First-principles data

| crystal | symmetry | theory | phonon-limited resistivity at 300 K along the best direction, with spin-orbit coupling [μΩ cm] | ratio of the highest to the lowest resistivity by direction, with spin-orbit coupling | phonon-limited resistivity at 77 K by Ziman's formula, with spin-orbit coupling [μΩ cm] | rise of the phonon-limited resistivity with temperature at 300 K, with spin-orbit coupling [% per K] | Drude lifetime of the electrons at 300 K, with spin-orbit coupling [fs] | plasma energy in PBEsol, with spin-orbit coupling [eV] |
|---|---|---|---|---|---|---|---|---|
| FeB-type HfB | Pnma | PBEsol | 11.18 | 2.40 | 2.26 | 0.411 | 12.6 | 4.67 |
| Ta₅VRe₄ | P4/mmm | PBEsol | 4.45 | 1.97 | 0.72 | 0.370 | 37.7 | 4.94 |
| Hf3RuOs2 | P-3m1 | PBEsol | 4.54 | 1.00 | 0.65 | 0.365 | 57.6 | 4.33 |
| WC-type MoP | - | PBEsol | 8.35 | 1.39 | 0.90 | 0.411 | 15.4 | 5.56 |
| Pt₃TeSe₃ | R3m | PBEsol | 17.34 | 2.93 | 4.08 | 0.353 | 13.8 | 4.00 |
| K₃Tc₄O₁₂ | Im3̄m | PBEsol | 6.10 | 1.00 | 0.25 | 0.536 | 27.8 | 5.37 |
| Pt4HgZn3 | P4/mmm | PBEsol | 3.72 | 1.40 | 0.93 | 0.347 | 25.0 | 6.52 |
| LaInSb₂ | P2₁/m | PBEsol | 20.32 | 7.77 | 6.69 | 0.344 | 11.5 | 3.63 |